DFT results

1. gas-phase reaction GeF4(PMe3) → GeF4 + PMe3: PBE0-D3(BJ) r(Ge-P), leaving ligand, reactant geometry 2.422 Å, total Mayer-Wiberg bond order to the leaving ligand 0.60, relaxed stretching force constant of the bond being broken 100 N/m, QTAIM charge of the leaving ligand in the reactant 0.37 e, electronic dissociation energy to unrelaxed fragments 213 kJ/mol
2. gas-phase reaction GeCl2(PH3) → GeCl2 + PH3: PBE0-D3(BJ) r(Ge-P), leaving ligand, reactant geometry 2.592 Å, total Mayer-Wiberg bond order to the leaving ligand 0.61, relaxed stretching force constant of the bond being broken 42 N/m, QTAIM charge of the leaving ligand in the reactant 0.18 e, electronic dissociation energy to unrelaxed fragments 69 kJ/mol
3. gas-phase reaction GeCl4(PH3) → GeCl4 + PH3: PBE0-D3(BJ) (remark: a ligand is only loosely held) r(Ge-P), leaving ligand, reactant geometry 4.079 Å, total Mayer-Wiberg bond order to the leaving ligand 0.00, QTAIM charge of the leaving ligand in the reactant 0.01 e, electronic dissociation energy to unrelaxed fragments 10 kJ/mol
4. gas-phase reaction GeH2(PMe3) → GeH2 + PMe3: PBE0-D3(BJ) r(Ge-P), leaving ligand, reactant geometry 2.367 Å, total Mayer-Wiberg bond order to the leaving ligand 0.86, relaxed stretching force constant of the bond being broken 122 N/m, QTAIM charge of the leaving ligand in the reactant 0.21 e, electronic dissociation energy to unrelaxed fragments 176 kJ/mol